First-principles data

With MACE-MPA-0 (machine-learned potential), we obtain for the (010) surface of Mg2CdZnSe4 in Cm (8.3 Å film) a surface energy of 0.32 J m⁻².

Calculations on the (10-10) surface plane of MgSc4PtCu2 intermetallic in #166 (4.0 Å film) with HISS (remark: doubtful: it includes the strain energy of another functional's geometry) yield a surface energy of 1.42 J m⁻².

Calculations on the (110) surface of NaPbIrH6 in F-43m (5.2 Å film) with PBEsol yield a surface energy of 0.22 J m⁻².

Calculations on the (001) surface plane of LaAgZn2 intermetallic in #62 (15.3 Å film) with PET-OMAD-S (machine-learned potential) yield a surface energy of 0.84 J m⁻².

With HSE06, we obtain for the (001) surface plane of Ta2Pt4Ni3 intermetallic in #12 (7.5 Å film) (remark: doubtful: it includes the strain energy of another functional's geometry) a surface energy of 2.51 J m⁻².

With PBEsol, we obtain for the (100) surface plane of Sc2Cu2Zn3 intermetallic in #12 (4.2 Å film) a surface energy of 1.49 J m⁻².

With PBEsol, we obtain for the (11-20) surface plane of InAl3N2As2 in #156 (7.3 Å film) a surface energy of 0.44 J m⁻².

With HSE06, we obtain for the (110) surface of Hf5Co4Zn in P4/mmm (8.9 Å film) (remark: doubtful: it includes the strain energy of another functional's geometry) a surface energy of 2.24 J m⁻².

Calculations on the (11-20) surface plane of calcium bismuth sulfide Ca2BiS in #166 (8.0 Å film) with optPBE-vdW (remark: doubtful: it includes the strain energy of another functional's geometry) yield a surface energy of 0.78 J m⁻².

Calculations on the (001) surface plane of MgSc3Zn intermetallic in #63 (9.4 Å film) with PBEsol yield a surface energy of 1.17 J m⁻².

Calculations on the (100) surface of AgZn2GaS4 in I-42m (8.2 Å film) with r²SCAN+D4 (remark: doubtful: it includes the strain energy of another functional's geometry) yield a surface energy of 0.91 J m⁻².

Calculations on the (10-10) surface of Mg5Bi in R32 (6.4 Å film) with HSE06 (remark: doubtful: it includes the strain energy of another functional's geometry) yield a surface energy of 0.55 J m⁻².